Calculated properties

Q: What does rev-vdW-DF2 give for IrF4* dissociation to IrF3* + F* on the IrAl(110) surface exposing both Al and Ir (remark: the saddle has no imaginary mode on a rigid slab; further bonds break past the saddle)?
A: The Ir-F distance in the transition state (breaking bond) is 3.17 Å, the net Bader charge on the adsorbate in the transition state is -2.61 e and the zero-point correction to the forward barrier is -0.05 eV.